Simulation summary

Compound; Symmetry; Functional; Result
CDy2N2O2; No. 164; Boltzmann equation in the hybrid HSE06; "proportion of lattice thermal conductivity due to interband phonon tunnelling at 300 K (Boltzmann transport, HSE06) 2.31 %; maximum-to-minimum directional phonon thermal conductivity ratio at 300 K from HSE06 1.53; κL along the lowest-κL direction (HSE06, 300 K) 6.39 W/m·K; HSE06 average phonon linewidth-to-frequency ratio at 300 K 1.9 %; orientationally averaged κph at T = 300 K from the BTE with HSE06 force constants 8.64 W/m·K"
In2O7Ti2; No. 12; r2SCAN; "maximum phonon frequency ω_max at the Gamma point (no NAC) 881 cm-1; absolute Raman efficiency of the dominant line in the 120–400 cm⁻¹ window 118.0 10⁻⁹ per cm and steradian; fraction of the full spectrum's integrated Raman intensity due to the strongest line from 120 to 400 cm⁻¹ 19 %; Raman efficiency summed over all non-longitudinal modes between 120 and 400 cm⁻¹ 433.1 10⁻⁹ per cm and steradian"